Computed values

orthorhombic tin selenide (space group Pnma), +1.5% uniaxial strain parallel to [001] / rev-vdW-DF2 / electron effective mass: 0.17 m0
KMgBiI6 (space group P312), at p = 3 GPa / HSE / electron effective mass: 0.64 m0
NbIrPb (space group F-43m) / WC / electron effective mass: 0.23 m0
C6H3I2NSe3 (space group P-1) / DFT-LDA (remark: doubtful) / electron effective mass: 1.34 m0
cubic potassium tantalate, +1% (110) biaxial strain / GLLB-SC / electron effective mass: 0.53 m0 [experiment: unstrained KTaO3 (perovskite, Pm-3m): electron mass = 0.8 m_e (density-of-states, Seebeck coefficient)]
potassium niobate (KNbO3) (space group Amm2), at p = 5 GPa / vdW-DF2 / electron effective mass: 0.49 m0
BeMnS2 (space group I-42d), at 4.5 GPa / GGA-PBEsol (remark: doubtful: two programs disagree under PBEsol) / electron effective mass: 2.44 m0
carbon dioxide (CO2) (space group Pbcn), at p = 4.5 GPa / r2SCAN+rVV10 / electron effective mass: 0.86 m0
Ba2SrTi3O9 (space group Amm2), -4.5% biaxial strain in the (010) plane, other dimensions held / r²SCAN / electron effective mass: 0.57 m0
K2AcBiTe4 (space group P2/m) / r²SCAN (remark: doubtful) / electron effective mass: 0.26 m0
Pb3CdSnTe5 (space group R3m), +0.8% (0001) biaxial strain / GGA-PBEsol / electron effective mass: 0.12 m0
CsY2TlTe4 (space group P-6m2), +2.4% biaxial (0001) strain at constant perpendicular cell length / r²SCAN / electron effective mass: 0.60 m0
SbGaCl6 (space group R-3) / LMBJ / electron effective mass: 0.81 m0
3R-Lu2CCl2, +2% uniaxial strain parallel to [1-100] / TASK (remark: doubtful) / electron effective mass: 0.52 m0
MgZn3S3Te (space group P3m1) / GGA-PBEsol / electron effective mass: 0.16 m0
SrCuSeF (space group P4/nmm) / HSEsol / electron effective mass: 0.27 m0
HfS2 (space group P-3m1), on the lattice of HfSe2 / optB88-vdW / electron effective mass: 0.78 m0
C20H14N4 (space group P-1), at p = 6 GPa / rVV10 / electron effective mass: 1.31 m0
Mn2GeI6 (space group P-31m) / rev-vdW-DF2 (remark: doubtful) / electron effective mass: 2.90 m0
SnCl2F (space group I4/mmm), at 2 GPa / GLLB-SC / electron effective mass: 0.31 m0
Ga5PAs3Sb (space group Imm2) / MS-PBEl / electron effective mass: 0.03 m0
C18H4I4N4S4 (space group P-1) / r2SCAN+D3(BJ) (remark: doubtful) / electron effective mass: 1.97 m0
Pb2ZrSnO6 (space group Pm) / r²SCAN / electron effective mass: 0.43 m0
BeZnSnGeP4 (space group Aem2) / vdW-DF2 / electron effective mass: 0.26 m0